Computed values

the gas-phase reaction SiCl3F → SiCl2F + Cl was studied in r2SCAN-D4//PBE0-D3(BJ), where its reaction enthalpy at 298 K equals 455.9 kJ/mol.
La2Cu2In [P4/mbm, tetragonal] (r2SCAN-optimized geometry) was studied in r2SCAN+SOC, where its product ρλ of resistivity and mean free path (constant mean free path, along a) equals 22.1 ×10⁻¹⁶ Ω m², its product ρλ of resistivity and mean free path (constant mean free path, along c) equals 13.8 ×10⁻¹⁶ Ω m² and its product ρλ of resistivity and mean free path (constant mean free path, from the conductivity's mean over directions) equals 18.4 ×10⁻¹⁶ Ω m².